DFT results

- lithium hexafluorohafnate (#162), neutral N interstitial defect, 27-atom cell, from the pure elements: PBEsol E$_{form}$ 6.10 eV
- RuPt$_4$NiGe$_4$ (#38), neutral Ge vacancy (next to 6 Pt and 1 Ru), 30-atom cell: r2SCAN+SOC density of electronic states g(E) within roughly 0.4 eV on either side of the Fermi level 0.482 states/eV per atom
- MgGa$_2$S$_2$Se$_2$ (#1): LDA conduction-band effective mass 0.20 m_e
- Hf$_2$TiS$_2$Se$_4$ (#12), nanosheet, 1 layer: rVV10 cleavage energy E$_{cl}$ 0.39 J m-2
- YHf$_2$N$_3$ (#164): r2SCAN computed E$_{gap}$ 0.00 eV
- Al2B2P3As (P3m1), (11-20) surface, 8.8 Å film: HSE06 VBM depth below vacuum 5.51 eV
- CdHgZn$_2$S$_4$ (#82), neutral Hg vacancy, 32-atom cell: PBEsol (remark: doubtful: the moment doesn't fit the electron count, so bands are partly filled on this k-mesh) total magnetization of the cell 0.946 μB, max. atomic spin moment m$_s$ 0.120 μB
- D024 TiPd$_3$ (#194), Au atom occupying a Ti lattice site (site 2 of 2), 1 in 12: r2SCAN+rVV10 (remark: doubtful) substitution energy 1.59 eV